First-principles data

Task: estimate the r2SCAN result for Sc2Pt2GaAl3 in Cm.
Answer: width of the photon-energy range with hyperbolic dispersion 0.00 eV and mean imaginary part of the interband dielectric function from 800 to 2500 nm 28

Q: What does r2SCAN give for tetragonal Zn2Al in I4/mmm?
A: The width of the photon-energy range with hyperbolic dispersion is 0.00 eV and the mean imaginary part of the interband dielectric function from 800 to 2500 nm is 18.

Q: What does r2SCAN give for tetragonal Sr2Au4In2Ga in I4/mmm?
A: The width of the photon-energy range with hyperbolic dispersion is 0.00 eV and the mean imaginary part of the interband dielectric function from 800 to 2500 nm is 29.

Q: What does r2SCAN give for monoclinic Sr2AuGe in P21/m?
A: The width of the photon-energy range with hyperbolic dispersion is 0.10 eV and the mean imaginary part of the interband dielectric function from 800 to 2500 nm is 13.

Q: What does r2SCAN give for AuZn2Sn4 in R-3m?
A: The width of the photon-energy range with hyperbolic dispersion is 0.00 eV and the mean imaginary part of the interband dielectric function from 800 to 2500 nm is 98.

Task: estimate the r2SCAN result for orthorhombic BaCaSi4 in Pbam.
Answer: width of the photon-energy range with hyperbolic dispersion 0.00 eV and mean imaginary part of the interband dielectric function from 800 to 2500 nm 42

Q: What does r2SCAN give for orthorhombic CaCu5Al7 in Imm2?
A: The width of the photon-energy range with hyperbolic dispersion is 0.00 eV and the mean imaginary part of the interband dielectric function from 800 to 2500 nm is 40.

Q: What does r2SCAN+rVV10 give for Bi4As3 in R-3m?
A: The width of the photon-energy range with hyperbolic dispersion is 0.00 eV and the mean imaginary part of the interband dielectric function from 800 to 2500 nm is 90.

Q: What does r2SCAN give for Sc3InN2 in P63/mmc?
A: The width of the photon-energy range with hyperbolic dispersion is 0.52 eV and the mean imaginary part of the interband dielectric function from 800 to 2500 nm is 14.

Task: estimate the r2SCAN result for tetragonal Sr3YSn12 in P4/mmm.
Answer: width of the photon-energy range with hyperbolic dispersion 0.00 eV and mean imaginary part of the interband dielectric function from 800 to 2500 nm 75

Q: What does r2SCAN+rVV10 give for rhombohedral Sr2Ni2Si in R-3m?
A: The width of the photon-energy range with hyperbolic dispersion is 0.40 eV and the mean imaginary part of the interband dielectric function from 800 to 2500 nm is 14.

Task: estimate the r2SCAN result for tetragonal Mg5Cu3 in P4/mmm.
Answer: width of the photon-energy range with hyperbolic dispersion 0.00 eV and mean imaginary part of the interband dielectric function from 800 to 2500 nm 27

Q: What does r2SCAN give for Ca3Ag8Al in R3m?
A: The width of the photon-energy range with hyperbolic dispersion is 0.00 eV and the mean imaginary part of the interband dielectric function from 800 to 2500 nm is 51.

Q: What does r2SCAN+rVV10 give for rhombohedral La4Ir2Ag in R-3m?
A: The width of the photon-energy range with hyperbolic dispersion is 0.00 eV and the mean imaginary part of the interband dielectric function from 800 to 2500 nm is 36.

Q: What does r2SCAN give for Cu3Au2Ga2 in C2/m?
A: The width of the photon-energy range with hyperbolic dispersion is 0.00 eV and the mean imaginary part of the interband dielectric function from 800 to 2500 nm is 48.

Q: What does r2SCAN give for Y3Pd2Al4 in C2/m?
A: The width of the photon-energy range with hyperbolic dispersion is 0.00 eV and the mean imaginary part of the interband dielectric function from 800 to 2500 nm is 45.

Task: estimate the r2SCAN result for hexagonal Sr2Ga3Al in P-6m2.
Answer: width of the photon-energy range with hyperbolic dispersion 0.00 eV and mean imaginary part of the interband dielectric function from 800 to 2500 nm 17

Task: estimate the r2SCAN result for orthorhombic Sr2Pd2Ga in Fdd2.
Answer: width of the photon-energy range with hyperbolic dispersion 0.00 eV and mean imaginary part of the interband dielectric function from 800 to 2500 nm 39

Task: estimate the r2SCAN result for BaIn2Sn3 in C2/m.
Answer: width of the photon-energy range with hyperbolic dispersion 0.00 eV and mean imaginary part of the interband dielectric function from 800 to 2500 nm 62

Q: What does r2SCAN give for tetragonal Sr2Ag4InGe3 in P-4m2?
A: The width of the photon-energy range with hyperbolic dispersion is 0.00 eV and the mean imaginary part of the interband dielectric function from 800 to 2500 nm is 31.

Task: estimate the r2SCAN result for orthorhombic Mg5In in Cmmm.
Answer: width of the photon-energy range with hyperbolic dispersion 0.00 eV and mean imaginary part of the interband dielectric function from 800 to 2500 nm 59

Task: estimate the r2SCAN result for orthorhombic Y3Mg2RhIr2Sn in Amm2.
Answer: width of the photon-energy range with hyperbolic dispersion 0.00 eV and mean imaginary part of the interband dielectric function from 800 to 2500 nm 38

Task: estimate the r2SCAN result for rhombohedral Y3Ir7B2 in R-3m.
Answer: width of the photon-energy range with hyperbolic dispersion 0.00 eV and mean imaginary part of the interband dielectric function from 800 to 2500 nm 51

Q: What does r2SCAN give for tetragonal La2AgGa3Al4 in P-4m2?
A: The width of the photon-energy range with hyperbolic dispersion is 0.00 eV and the mean imaginary part of the interband dielectric function from 800 to 2500 nm is 47.